r2SCAN+rVV10 predicts that an adsorbed cobalt cluster of 3 atoms on clean α-MoO3(010) (lowest-energy flat-lying configuration) has a r_min(Co-Co) within the cluster of 2.35 angstrom, a nearest-neighbor distance to a surface O atom of 1.83 angstrom, a net atomic charge summed over the cluster, Bader method of 2.47 e, a ms of the cluster (Hirshfeld, net) of 5.8 μ_B and an adhesion energy of the cluster to the support, without cluster relaxation energy (positive = attractive) of 7.43 eV.